GeMoO$_4$ (space group I4$_1$md) was studied in Boltzmann equation in r²SCAN, where its fractional contribution of intermode tunnelling to κ$_{ph}$ at room temperature from the phonon Boltzmann equation in r2SCAN equals 2.38 % and its r2SCAN average phonon linewidth-to-frequency ratio at room temperature equals 1.2 %.
In$_4$Te$_3$ (space group Pnnm) was studied in Boltzmann equation in r²SCAN, where its fractional contribution of intermode tunnelling to κ$_{ph}$ at room temperature from the phonon Boltzmann equation in r2SCAN equals 17.25 %, its max-to-min anisotropy ratio of the phonon thermal conductivity at room temperature from r²SCAN BTE calculations equals 2.37, its lattice thermal conductivity along the least conductive direction at room temperature (BTE, r2SCAN) equals 0.37 W/mK, its mean relative phonon linewidth at room temperature (BTE, r2SCAN) equals 3.80 % and its directionally averaged lattice contribution to the thermal conductivity at room temperature (DFT, r2SCAN) equals 0.60 W/mK.
BiInO3 (space group Pna21) was studied in Boltzmann equation in r²SCAN, where its fractional contribution of intermode tunnelling to κ$_{ph}$ at room temperature from the phonon Boltzmann equation in r2SCAN equals 14.84 %, its max-to-min anisotropy ratio of the phonon thermal conductivity at room temperature from r²SCAN BTE calculations equals 1.19, its lattice thermal conductivity along the least conductive direction at room temperature (BTE, r2SCAN) equals 2.82 W/mK, its mean relative phonon linewidth at room temperature (BTE, r2SCAN) equals 4.06 % and its directionally averaged lattice contribution to the thermal conductivity at room temperature (DFT, r2SCAN) equals 3.05 W/mK.
Ti$_2$CaSrGe$_2$O$_{10}$ (space group P2$_1$) was studied in Boltzmann equation in r²SCAN, where its fractional contribution of intermode tunnelling to κ$_{ph}$ at room temperature from the phonon Boltzmann equation in r2SCAN equals 24.21 %, its max-to-min anisotropy ratio of the phonon thermal conductivity at room temperature from r²SCAN BTE calculations equals 1.30, its lattice thermal conductivity along the least conductive direction at room temperature (r2SCAN) equals 2.86 W/mK, its mean relative phonon linewidth at room temperature (BTE, r2SCAN) equals 2.80 % and its average κ$_L$ at room temperature (BTE, r2SCAN) equals 3.28 W/mK.
Within Boltzmann equation in r²SCAN, rhombohedral BiAlO3 (space group R3c) is found to have a fractional contribution of intermode tunnelling to κ$_{ph}$ at room temperature from the phonon Boltzmann equation in r2SCAN of 12.38 %, a max-to-min anisotropy ratio of the phonon thermal conductivity at room temperature from r²SCAN BTE calculations of 1.05, a lattice thermal conductivity along the least conductive direction at room temperature (BTE, r2SCAN) of 4.59 W/mK, a mean relative phonon linewidth at room temperature (BTE, r2SCAN) of 3.69 % and an average κ$_L$ at room temperature (BTE, r2SCAN) of 4.66 W/mK.
Within Boltzmann equation in r²SCAN+rVV10, PbSrO$_2$ (space group P2$_1$/m) is found to have a fractional contribution of intermode tunnelling to κ$_{ph}$ at room temperature from the phonon Boltzmann equation in r2SCAN of 3.78 %, a max-to-min anisotropy ratio of the phonon thermal conductivity at room temperature from r²SCAN BTE calculations of 7.42, a κ$_{lat}$ along the lowest-conductivity axis (T = 300 K, r2SCAN+rVV10) of 1.15 W/mK, a mean phonon Γ/ω (r2SCAN+vdW, 300 K) of 3.0 % and an average κ$_L$ at room temperature (BTE, r2SCAN) of 4.51 W/mK.
In$_4$AsP$_3$ (space group Amm2) was studied in Boltzmann equation in r²SCAN+rVV10, where its fractional contribution of intermode tunnelling to κ$_{ph}$ at room temperature from the phonon Boltzmann equation in r2SCAN equals 0.22 %, its max-to-min anisotropy ratio of the phonon thermal conductivity at room temperature from r²SCAN BTE calculations equals 1.12, its lattice thermal conductivity along the least conductive direction at room temperature (BTE, r2SCAN) equals 32.59 W/mK, its mean relative phonon linewidth at room temperature (BTE, r2SCAN) equals 0.59 % and its average κ$_L$ at room temperature (BTE, r2SCAN) equals 33.90 W/mK.
AlPtO$_4$ (space group I4$_1$md) was studied in Boltzmann equation in r²SCAN, where its fractional contribution of intermode tunnelling to κ$_{ph}$ at room temperature from the phonon Boltzmann equation in r2SCAN equals 0.97 % and its mean relative phonon linewidth at room temperature (BTE, r2SCAN) equals 0.57 %.